Computed values

Q: What does r2SCAN+rVV10 give for BiPoCl [P3m1]?
A: The average QTAIM charge of Bi is 0.89 e, the average QTAIM charge of Po is -0.19 e and the average QTAIM charge of Cl is -0.70 e.

Task: estimate the r2SCAN+rVV10 result for Ba4SiP4 [P42/nmc].
Answer: EFG V_zz (P) 7.06 ×10²¹ V/m² and (V_xx − V_yy)/V_zz at the P site 0.35